Calculated properties

HISS run on H interstitial near the amorphous Y2O3/amorphous SiO2 interface, 3.8 Å into the amorphous Y2O3 from interface 1, bonded to 1 O at charge +2, bonded to 3 Y at charge -1 (remark: one site in one model; includes a wider rearrangement of the stack; a charge may be bound only by the small cell; its depth differs with its charge; the same calculation in HSE06 missed its lab check) finished: (+2/+1) charge transition level above the VBM of amorphous Y2O3 = 1.00 eV